Simulation summary

Task: estimate the DD-RSH-CAM result for Sn on Zn's site in LiNbO3-type ZnSnO3 (space group R3c) (remark: further charges may be stable).
Answer: E(2+/1+) - E_VBM 4.32 eV, E_CBM - E(2+/1+) 0.05 eV, E(1+/0) - E_VBM 4.36 eV and E_CBM - E(1+/0) 0.01 eV

Q: What does PBE0 give for the complex formed by an Y atom occupying an Al lattice site and a Sc atom occupying an Al lattice site in AlN?
A: The E(1+/0) - E_VBM is 0.47 eV and the E(0/1-) - E_VBM is 5.75 eV.